Computed values

Formula & Case & Theory & Remark & Cell parameter a [Å] & Lattice parameter b [Å] & Lattice constant c [Å] \\
\hline
polar orthorhombic (Pca21) HfO2 with La on 9.38% of the cation sites and V on 9.38% of the cation sites & stress-free, one quasi-random Hf26La3V3O64 cell & LDA & not checked against measurements; the polar phase is strongly distorted & 5.266 & 4.997 & 5.052 \\